DFT results

crystal & space group & functional & result \\
\hline
Fe10O11 & P-1 & r²SCAN+U & bulk/shear modulus ratio 2.40; P-wave velocity V$_P$ 6.80 km s⁻¹; transverse elastic wave velocity v$_t$ 3.52 km s⁻¹; Debye velocity 3.94 km s⁻¹; θ$_{Debye}$ 539 K; minimal lattice thermal conductivity (k$_{min}$) 1.6 W/(m·K) \\
Tl$_5$AcSe$_4$ & C2/m, No. 12 & r²SCAN+rVV10 & energy offset between the first and second valence bands 0.27 eV \\
CsAc(CO$_3$)$_2$ & C2/c, No. 15 & r²SCAN & nearest-neighbour C–O distance 1.27 angstrom; nearest-neighbour Ac–O distance 2.53 angstrom; nearest-neighbour Cs–O distance 3.04 angstrom \\
YMg$_{16}$Al$_{12}$ & I-43m, No. 217 & r²SCAN & unscreened free-carrier plasma energy ħω_p 4.02 eV; energy of the lowest plasmon mode 13.14 eV; negative of the ratio of the real to the imaginary part of the permittivity at 633 nm 1.2; solar absorptance α$_s$ (opaque) 20 %; visible light transmittance of a 10 nm film 13 %; mean imaginary part of the interband dielectric function from 800 to 2500 nm 75 \\
Ta$_2$Cr$_4$Zn$_3$N$_3$ & C2/c, No. 15 & r²SCAN & density of states at the Fermi level with spin-orbit coupling 0.38 per eV per atom; atomization energy per atom with SOC 4.45 eV atom⁻¹ \\
Li$_4$AgBr$_5$ & P3m1, No. 156 & r²SCAN+rVV10 & formation energy relative to the convex hull 29 meV atom⁻¹; E$_{coh}$ 3.15 eV atom⁻¹; volumetric mass density 3.49 g/cc \\
SrGe$_3$ & I4/mmm, No. 139 & r²SCAN & V/N 23 A^3/atom \\
AgMgInSe3 & Cm & HSE & calculated direct gap E$_g$^dir 1.25 eV; calculated E$_g$^SOC 1.21 eV \\